Computed values

When the OH(a) → H(a) + O(a) dissociation step on the Si/Ti-terminated Ti5Si3(0001) facet is calculated with harmonic transition-state theory on r²SCAN+rVV10//rev-vdW-DF2 (remark: the same calculation in rev-vdW-DF2 missed its lab check on barriers; run without spin, with rev-vdW-DF2's change with spin added; the program warned about an electronic state), the log10 of the rate constant of the forward reaction in s⁻¹ at 200 °C is 8.6, the log10 of the rate constant of the forward reaction in s⁻¹ at 300 °C is 9.4 and the log10 of the rate constant of the forward reaction in s⁻¹ at 400 °C is 9.9.

We ran r2SCAN on a regular Si atom (as a self-trapping site) near the interface of HfO2/SiO2 on Si(001) (2.5 Å into the amorphous SiO2 from interface 4, the lower (001) face of Si against SiO2, at a site bonded to 4 O) (remark: one site in one model; shallow levels aren't counted) and found that its stable charge state throughout the Si band gap is 0.00 e.

When 3C-SiC (space group F-43m) doped with 1.5×10²¹ cm⁻³ Be occupying 3.12% of the Si sites (periodic array of neutral dopants, at the undoped r2SCAN lattice, a competing form, site symmetry -43m) is calculated with r2SCAN (remark: not checked against measurements), the energy above the ground-state defect configuration with 3m site symmetry is 0.08 eV, the ⟨d_NN⟩ around Be is 1.914 Å, the Be off-center displacement is 0.00 Å and the spin magnetic moment per dopant atom is 1.02 μB.

We ran r²SCAN molecular dynamics on the recoil ejection of HfCl2 from the surface of reconstructed clean m-HfO2(001) surface, subsequently with O exchanged for 2 Cl (2.8 per nm²) (kick along the outward normal to the group HfCl2 as a whole with ligands that it shared with its neighbours, which has 3 Hf-O and 2 Cl-Hf bonds to the surface and whose Hf lies 2.27 Å below the highest atom, 1.06 nm² cell at 0 K, one trajectory after a recoil of 11.56 eV, the departing fragment being the kicked atoms with any ligands that hung on them, less any that have broken away) (remark: may be off, as the trajectory didn't conserve energy well) and found that its rise of the departing fragment at 20.04 fs is 0.58 Å, its rise of the departing fragment at 38.04 fs is 1.03 Å, its rise of the departing fragment at 62.04 fs is 1.52 Å, its rise of the departing fragment at 92.04 fs is 2.01 Å, its rise of the departing fragment at 131.04 fs is 2.51 Å and its rise of the departing fragment at 182.04 fs is 3.02 Å.

When As on C's site next to Be on C's site in C (Fd-3m) (charge -1, atom: As with 3 C at 1.79 Å and 1 Be at 1.81 Å, part of the defect) is calculated with r²SCAN ΔSCF (remark: such values missed their lab check; one k-point can split like atoms by about 0.3 eV), the As 3d core-level binding energy shift relative to substitutional As on the C site in charge state +1 is -3.60 eV, the As 3d initial-state CLS vs. As_C (q = +1) is -3.62 eV and the core-hole screening contribution to the As 3d binding-energy shift with respect to substitutional As_C with charge +1 is 0.02 eV.

When the gas-phase oxidative addition Rh(MeCp) + CH3OH → RhH(CH3O)(MeCp) is calculated with ωB97X-D3(BJ), the activation entropy at 298 K and 1 bar relative to the separated reactants on the singlet surface is -187.6 J/(mol K) and the zero-point energy of the singlet transition state relative to the separated reactants is -6.9 kJ mol⁻¹.

When a cadmium substitutional on gallium neighboring a boron substitutional on gallium in hexagonal gallium nitride (charge 0, spin 1/2, about C1 symmetry, nucleus: Ga with 4 N at 1.93 to 2.03 Å, 2.03 Å from the atom with the most spin) is calculated with DD-PBE0 on HSE06 geometries (remark: the isotropic part lacks core polarization), the isotropic hyperfine parameter a(⁶⁹Ga) is -83.7 MHz and the axial hyperfine coupling constant b of ⁶⁹Ga (with A∥ = a + 2b) is 1.23 MHz.

When cyclo[C(O)CHCH2CHCHCHCHCH] adsorbed on Rh(100) is calculated with rev-vdW-DF2, the shortest O–Rh bond length between adsorbate and surface is 2.13 Å, the shortest C–Rh bond length between adsorbate and surface is 2.10 Å, the O–C bond length in the adsorbate is 1.36 Å and the longest carbon-carbon bond length in the adsorbate is 1.52 Å.

When an ordered monolayer of the phosphonic acid C11H25O4P (R-PO(OH)2 → RPO3H* + ½ H2, R = 11-hydroxyundecyl) on clean Ag(111) (3.47 molecules per nm², 1 per cell) is calculated with r²SCAN+rVV10 on rev-vdW-DF2 geometries (remark: not checked against measurements), the ΔE_rxn per molecule (vs uncoated surface + gas, negative if favourable) is -2.26 eV and the Φ_bare is 4.56 eV.

We ran RPBE//rev-vdW-DF2 on the reaction HCHO* → CH2* + O* on Ru(0001) precovered with 3.1 Me-amd per nm² (1.59 nm² cell, Me-amd: N,N'-dimethylacetamidinate) (remark: any barrier to entering the layer is left out) and found that its E_TS − E(gas-phase reactant) is 1.04 eV.

We ran RPBE on S diffusion along the coincidence interface of Cu(001) with TiN(001) (matched at 13:9 surface cells, rotated by 33.7°, TiN strained by 1.5% and 1.5%) (remark: the same calculation in r2SCAN missed its lab check; an idealized interface) and found that its energy penalty for substitutional occupancy by S relative to its most stable state there is 0.00 eV, its energy of the S–vacancy complex on Cu sites above the most stable S configuration there is 0.06 eV and its energy difference between the S interstitial or interstitialcy and the most stable state of S there is 0.08 eV.

We ran PBEsol ΔSCF on r²SCAN+rVV10 geometries on a Cl atom (bonded to 3 Co of the surface; one of 2 alike) of reacted GaCl3 (split into ClGa (on Co) and 2 × Cl (on Co)) on clean Co(0001) (coverage 1.19 per nm²) (remark: its lab check passed, but had no case like this; other products may be lower) and found that its Cl 2p3/2 core-level binding energy relative to E_F (calibrated against one experimental peak) is 198.73 eV.

We ran PBEsol on a single Cu adatom on the Ta(110) surface alloy with 25 at.% Cr in the outermost layer (remark: the added element's arrangement is assumed) and found that its nearest-neighbour distance to Ta at the saddle point for the most facile hop is 2.49 Å, its h_TS of the easiest hop (zero at the clean surface's outermost atom) is 2.01 Å, its Bader charge in the transition state (TS) of the easiest hop is -0.36 e and its magnitude of the adatom's Hirshfeld spin moment at the transition state of the lowest-barrier hop is 0.00 μB.

When Ca-doped wurtzite ZnO with Ca on 25% of cation sites ((0001) film at -2% biaxial strain, one quasi-random Zn36Ca12O48 cell) is calculated with r²SCAN+rVV10 (remark: not checked against measurements), the thickness-extensional coupling factor squared, k_t² is 13.6 %.

When wurtzite-type AlN with calcium substituted on 16.7% and silicon on 16.7% of the cation sites ((0001) film at +2% biaxial strain, one quasi-random Al32Ca8Si8N48 cell, lowest unconstrained path found for polarization reversal in 48 formula units) is calculated with HSE06 on r²SCAN+rVV10 geometries, the computed bandgap energy (at the transition state) is 3.7 eV.

We ran harmonic transition-state theory on rev-vdW-DF2 on the reaction Ir(MeCp)(cod)* + O* → Ir(cyclo[CCH2CH2CHCHCH2CH2CH])(MeCp)* + OH* on Ir(111) (cod: 1,5-cyclooctadiene) (remark: this method missed its lab check on barriers; an adsorbate's ring lies on the surface, and has nearly left its metal; a lower path, on which other bonds change too, may exist) and found that its log10 of the site-normalized backward rate constant in s⁻¹ at unit coverages, 300 °C is -14.7.